First-principles data

formula & space group & case & theory & valence band maximum below the vacuum level [eV] \\
\hline
CuPt-ordered AlGaAs$_{2}$ (11-20) surface & - & outermost layer AlGaAs2, subsurface AlGaAs2, from the bulk band edges & HSE06 & 5.53 \\
Al7BN8 & Cm & (010) surface, ending in Al3BN4 over N, from the bulk band edges & HSE06 & 6.75 \\
orthorhombic GaBi$_{3}$S$_{6}$ (110) surface & Cmc2$_{1}$ & outermost layer S, subsurface Bi, S and S, from the bulk band edges & r²SCAN+rVV10 & 6.14 \\
BaSrAg$_{2}$Se$_{2}$F$_{2}$(100) surface & P4mm & outermost layer SrAgSeF, subsurface BaAgSeF, from the bulk band edges & HSE06 & 4.92 \\
Ba3Sr4O7 & Immm & (011) surface, ending in half a plane of O over Sr, O, Sr, O and Ba, from the bulk band edges & r2SCAN & 3.62 \\
Hg2CdSeS2 & Cmc21 & (110) surface, ending in HgCdSeS over HgCdSeS, from the bulk band edges & HSE06 & 6.06 \\
BaSrSeS & R3m & (10-11) surface, ending in half a plane of Ba over S, from the bulk band edges & r²SCAN+rVV10 & 3.73 \\
double perovskite Ba2MnWO6 & Fm-3m & (100) surface, ending in MnWO4 over O, from the bulk band edges & r²SCAN+U & 5.57 \\
monoclinic WFe$_{2}$Sr$_{3}$O$_{9}$ (110) surface & C2/m & outermost layer half a layer of Fe, subsurface O (out of SrO$_{3}$), half a layer of Fe, SrO$_{2}$ (out of SrO$_{3}$), half a layer of Fe and SrO, from the bulk band edges & r²SCAN+U & 4.36 \\
orthorhombic V$_{2}$CuBaO$_{7}$ (100) surface & Pnma & outermost layer O, subsurface O and V, from the bulk band edges & r2SCAN & 8.31 \\
monoclinic ZnCdTeSe (010) surface & Cc & outermost layer ZnSe, subsurface CdTe, from the bulk band edges & r²SCAN+rVV10 & 5.64 \\
spinel Ni$_{2}$GeO$_{4}$ (111) surface & - & outermost layer half a layer of Ni, subsurface 4 O, from the bulk band edges & r²SCAN+U & 4.86 \\
sulvanite-type TaCu$_{3}$Te$_{4}$ (111) surface & - & outermost layer 3 Cu, subsurface 3 Te, from the bulk band edges & r²SCAN+rVV10 & 5.58 \\
monoclinic Ba$_{2}$UO$_{10}$P$_{2}$ (001) surface & C2/m & outermost layer O, subsurface O and Ba, from the bulk band edges & HSE06 & 7.52 \\
La6IrO12 & R-3 & (11-20) surface, ending in La over O, from the bulk band edges & r2SCAN & 3.67 \\
hexagonal La$_{3}$WO$_{9}$B (10-10) surface & P6$_{3}$ & outermost layer 2 O, subsurface O, from the bulk band edges & HSE06 & 8.00 \\
orthorhombic Sb$_{2}$O$_{3}$ (010) surface & Pccn & outermost layer O, subsurface Sb, from the bulk band edges & r2SCAN & 6.10 \\
trigonal NiAs$_{2}$O$_{6}$ (0001) surface & P-31m & outermost layer half a layer of Ni, subsurface 3 O, from the bulk band edges & r²SCAN+U & 6.95 \\
monoclinic Ag$_{2}$GeTe$_{3}$ (11-1) surface & Cc & outermost layer Te, subsurface Te and AgGe, from the bulk band edges & r²SCAN+rVV10 & 4.90 \\
Cs2Cu3SnF12 & R-3m & (0001) surface, ending in 3 F over 3 Cu, from the bulk band edges & HSE06 & 8.18 \\
triclinic C$_{16}$H$_{12}$NiO$_{12}$ (011) surface & P-1 & outermost layer O, subsurface H and CH, from the bulk band edges & HSE06 & 7.35 \\
Sr4CaO5 & I4/m & (001) surface, ending in Sr4CaO5 over Sr4CaO5, from the bulk band edges & HSE06 & 4.63 \\
monoclinic GaCuTeSe (11-1) surface & Cc & outermost layer Se, subsurface Ga, from the bulk band edges & HSE06 & 5.45 \\
tetragonal MoIn$_{2}$O$_{6}$ (101) surface & P4$_{2}$/mnm & outermost layer InO, subsurface O, from the bulk band edges & r2SCAN & 7.45 \\
cubic Al$_{3}$InAs$_{4}$ (110) surface & P-43m & outermost layer InAlAs$_{2}$, subsurface As, from the bulk band edges & HSE06 & 5.62 \\
orthorhombic Ti$_{2}$CaSrO$_{6}$ (100) surface & Pmc2$_{1}$ & outermost layer CaO, subsurface O, from the bulk band edges & r2SCAN & 4.43 \\
tetragonal Al$_{5}$AgSe$_{8}$ (100) surface & P-42m & outermost layer half a layer of AgAl$_{2}$, subsurface 2 Se, from the bulk band edges & r²SCAN+rVV10 & 6.00 \\
trigonal Ge$_{3}$Te$_{2}$Se (10-10) surface & P3m1 & outermost layer half a layer of GeSe, subsurface GeTe, from the bulk band edges & r²SCAN+rVV10 & 4.69 \\
monoclinic ZnCu$_{2}$SiTeS$_{3}$ (110) surface & Cm & outermost layer half a layer of Zn, subsurface Te, from the bulk band edges & HSE06 & 4.82 \\
orthorhombic AlGdO$_{3}$ (001) surface & Imma & outermost layer half a layer of O, subsurface O, from the bulk band edges & HSE06 & 7.92 \\
orthorhombic WSr$_{2}$O$_{5}$ (100) surface & Pnma & outermost layer 2 O, subsurface Sr (out of SrW), O, W (out of SrW) and O, from the bulk band edges & HSE06 & 6.44 \\
Pb5(PO4)3Cl & P63/m & (10-10) surface, ending in Pb over 2 O, from the bulk band edges & r2SCAN & 6.05 \\